Computed values

At the PBEsol+SOC level, CoVAl in I4mm, #107 shows a density of states within about 0.2 eV of the Fermi level of 0.960 states/eV per atom.